DFT results

Tl2HgNpBr8 (space group #10) | r2SCAN+U | hull distance: 45 meV/atom | D_calc: 5.31 g/cc
PtAu2In4 (space group #2) | DFT (r2SCAN) | bare intraband plasma frequency ħω_p: 6.34 eV | smallest principal value of unscreened ħω_p: 5.28 eV | lowest plasmon excitation energy: 10.03 eV | −ε1/ε2 at 633 nm: 0.56 | solar absorptance at zero transmittance: 27 % | luminous transmittance of a 10 nm thick film: 21 %
Sc2AuZn2 (space group #107) | DFT (r2SCAN) | bandgap calculated with spin–orbit coupling (SOC): 0.00 eV
Na3Tl(NO3)4 (space group #155) | hybrid DFT (HSE06) | calculated smallest valence-to-conduction band separation at the same k-point: 4.83 eV | bandgap calculated with spin–orbit coupling (SOC): 4.78 eV | calculated direct band gap with SOC: 4.79 eV